Simulation summary

Compound	Space group	Functional	Remark	Result
ScHf2N2	Immm	r²SCAN	-	Hf–N nearest-neighbor distance 2.21 Å; Sc–N nearest-neighbor distance 2.30 Å
C11H18O3S2	C2	r2SCAN with spin–orbit coupling	-	spin splitting of the valence band 0.00 meV; spin splitting of the conduction band 0.00 meV
Ir1 La2 Mn3 Si4	P4̄m2	r²SCAN	metallic, and in good metals electrons carry most of the heat	B/G ratio 1.49; longitudinal sound velocity 5.33 km s⁻¹; transverse elastic wave velocity vt 3.17 km s⁻¹; mean acoustic wave velocity 3.51 km s⁻¹; Debye temperature 398 K; minimum phonon thermal conductivity 0.94 W/(m·K)
Cr1 Mn1 Ru1 Sn1	F4̄3m	r²SCAN	-	magnitude of the Cr spin magnetic moment with spin-orbit coupling 3.12 Bohr magnetons; magnitude of the Mn spin magnetic moment with spin-orbit coupling 3.86 Bohr magnetons; magnitude of the Ru spin magnetic moment with spin-orbit coupling 0.36 Bohr magnetons; total spin magnetic moment with spin-orbit coupling 1.05 μB per formula unit
Ni2 Rh1 Sc6	Immm	r²SCAN	-	unscreened free-carrier plasma energy ħω_p 2.00 eV; lowest of the three principal unscreened plasma energies 1.73 eV; position of the lowest plasmon resonance 12.26 eV; negative of the ratio of the real to the imaginary part of the permittivity at 633 nm 0.00; absorptance averaged over the solar spectrum in the opaque limit 44 %; daylight transmission at 10 nm thickness 23 %
Ba1 Cl4 Cs2	Pbam	r2SCAN+rVV10	-	m*h,b 8.9 m₀; c-axis hole mass mh,c 11 m₀; hole effective mass along a 11 m₀
Cu2 Ge1 Mg1	Cmcm	r²SCAN	-	n(Cu 3d) per atom summed over filled states 9.8; occupied Cu 3d band centre relative to EF -3.43 eV; n(Ge 4s) per atom summed over filled states 1.6; occupied Ge 4s band centre relative to EF -9.15 eV; n(Ge 4p) per atom summed over filled states 3.8; occupied Ge 4p band centre relative to EF -3.70 eV
Y9Ga5S21	R3	r²SCAN	-	Bader volume averaged over Y sites 14.6 Å³; Bader volume averaged over Ga sites 11.1 Å³; Bader volume averaged over S sites 26.5 Å³
La8 Mg1 Zn2	C2/m	r²SCAN	-	L* (CIELAB colour) 87; CIELAB red-green coordinate a* -1; b* value 2; CIELAB chroma 2
Mg1 Sn1	Pmmn	r²SCAN	-	ωp 5.31 eV; root-mean-square Fermi velocity 9.16 ×10⁵ m/s; figure of merit ρ0λ 17.9 ×10⁻¹⁶ Ω m²; minimum plasma energy ħω_p 2.48 eV; maximum plasma frequency 7.21 eV; product of resistivity and electron mean free path along the most favourable axis 10.5 ×10⁻¹⁶ Ω m²
La1 Pd1 Pt1 Sb2	P4/nmm	r²SCAN	-	Vzz(La) 1.58 ×10²¹ V/m²; La-site field-gradient asymmetry parameter 0.00; absolute value of eQV_zz/h at the lanthanum nucleus 7.85 MHz; highest nuclear quadrupole resonance frequency of lanthanum 1.68 MHz; Vzz(Pd) -1.61 ×10²¹ V/m²; Pd-site field-gradient asymmetry parameter 0.00
Bi1 Fe2 Mg1 O6	R3	r2SCAN+U	-	calculated electronic band gap 0.00 eV